Computed values

amorphous oxide of Ga and Zn in the atomic ratio 2:1, Ga atom (bonded to 5 O; 3.88 Å from the defect) at an O vacancy holding one H (charge +1; as H on metal; the missing O was bonded to 2 Ga and 1 Zn; nearest metals Ga at 1.7 Å, Zn at 1.8 Å, Ga at 3.0 Å, Zn at 3.3 Å and Ga at 3.5 Å) by LAK on r2SCAN geometries (remark: such values missed their lab check; a learned potential made the glass) → ⁷¹Ga quadrupolar coupling constant C_Q -8.4 MHz
amorphous multicomponent oxide with In, Ga and Zn cations in a mole ratio of 2:3:1, Ga atom (bonded to 4 O; to 5 O without the defect; 2.37 Å from the defect) at an O vacancy (charge +2; the missing O was bonded to 2 In and 2 Ga; nearest metals Ga at 2.1 Å, In at 2.3 Å, Ga at 2.4 Å, In at 2.7 Å and Ga at 3.3 Å) by HSE06 on r2SCAN geometries (remark: such values missed their lab check; a learned potential made the glass) → ⁷¹Ga quadrupolar coupling constant C_Q -21.1 MHz
amorphous Ga-Zn oxide (Ga:Zn = 5:1), Ga atom (bonded to 5 O at 1.93 to 1.99 Å), defect-free, quenched sample 4 by LAK on r2SCAN geometries (remark: such values missed their lab check; a learned potential made the glass) → ⁷¹Ga quadrupolar coupling constant C_Q 23.0 MHz
amorphous In-Ga oxide (In:Ga = 1:1), Ga atom (bonded to 5 O; 2.62 Å from the defect) at interstitial H (charge -1; as a hydroxyl; nearest metals In at 2.4 Å, Ga at 2.6 Å, In at 2.8 Å, Ga at 3.1 Å and Ga at 3.3 Å) by LAK on r2SCAN geometries (remark: such values missed their lab check; a learned potential made the glass; metals trap two of the electrons, and in HSE06 such forms are almost never as stable as charge +1) → ⁷¹Ga quadrupolar coupling constant C_Q 28.4 MHz